First-principles data

| Compound | Space group | System | Theory | Result |
|---|---|---|---|---|
| ordered KSe<sub>0.5</sub>S<sub>0.5</sub> | P6<sub>3</sub>mc | ε<sub>biax</sub> = +3% in the (0001) plane | DFT-PBEsol | strain energy 7.874 meV atom⁻¹; ⟨σ<sub>∥</sub>⟩ (tension positive) 1.295 GPa |
| Cd<sub>2</sub>GeP<sub>4</sub>Sn | I-4 | - | DFT (r2SCAN) | min. optical phonon freq. at Γ (imag. as negative) 61.93 cm^-1 |